When a (0001) slab of WRu3 [P63/mmc] is calculated with r2SCAN (remark: on (0001), next to Ru and W), the energy of dissociatively adsorbed H2O with adjacent fragments, using the r²SCAN functional is -1.50 eV.
When a (001) slab of Hf3InGaN2 [P2/m] is calculated with r2SCAN (remark: on (001), O next to Ga and In, H to Ga), the energy of dissociatively adsorbed H2O with adjacent fragments, using the r²SCAN functional is -0.61 eV.
When a (0001) slab of Au4Ti11N8 [R-3m] is calculated with r2SCAN (remark: on (0001), next to Au), the energy of dissociatively adsorbed H2O with adjacent fragments, using the r²SCAN functional is 1.11 eV.
When a (112) slab of ReCoB [Pnma] is calculated with r2SCAN (remark: on (112), next to Co and Re), the energy of dissociatively adsorbed H2O with adjacent fragments, using the r²SCAN functional is -1.08 eV.
We ran r2SCAN on a (001) slab of Ba3CaSn2RuO10 [P-1] (remark: on (001), O next to Ba and Ca, H to O) and found that its energy of dissociatively adsorbed H2O with adjacent fragments, using the r²SCAN functional is -1.47 eV.
We ran r2SCAN on a (0001) slab of Zr13Hg6N8 [R-3m] (remark: on (0001), next to Hg) and found that its energy of dissociatively adsorbed H2O with adjacent fragments, using the r²SCAN functional is 0.52 eV.
When a (0001) slab of Ti3Au2C2 [R-3m] is calculated with r2SCAN (remark: on (0001), O next to Au, H to Au and Ti), the energy of dissociatively adsorbed H2O with adjacent fragments, using the r²SCAN functional is 1.05 eV.
When a (010) slab of Zn8FeGa3O9N3 [P1] is calculated with r2SCAN (remark: on the ZnFeO2 side of (010), O next to Fe, H to O), the energy of dissociatively adsorbed H2O with adjacent fragments, using the r²SCAN functional is -0.66 eV.
We ran r2SCAN on a (010) slab of Nb4W2AgBi [Cmcm] (remark: on (010), O next to Ag and Bi, H to Ag and Nb) and found that its energy of dissociatively adsorbed H2O with adjacent fragments, using the r²SCAN functional is 1.20 eV.
When the (001) surface of Ba3SrSn2RuO10 [P4/nmm] is calculated with r2SCAN (remark: on (001), O next to Ba, H to O), the energy of dissociatively adsorbed H2O with adjacent fragments, using the r²SCAN functional is -1.04 eV.
When a (001) slab of Ta5Zn [P21/m] is calculated with r2SCAN (remark: on (001), next to Zn), the energy of dissociatively adsorbed H2O with adjacent fragments, using the r²SCAN functional is -0.74 eV.
When a (100) slab of B20 manganese silicide [P213] is calculated with r2SCAN (remark: on (100), O next to Mn, H to Si), the energy of dissociatively adsorbed H2O with adjacent fragments, using the r²SCAN functional is -0.43 eV.